crystal  space group  method  electrons per atom (filled shells, C 2p)  band centre from the valence band top (filled shells, C 2p) [eV]  electrons per atom (filled shells, H 1s)  band centre from the valence band top (filled shells, H 1s) [eV]  electrons per atom (filled shells, B 2p)  band centre from the valence band top (filled shells, B 2p) [eV]
C13H20BNO2  P-1  r²SCAN+rVV10  2.9  -4.60  0.7  -5.18  1.4  -4.75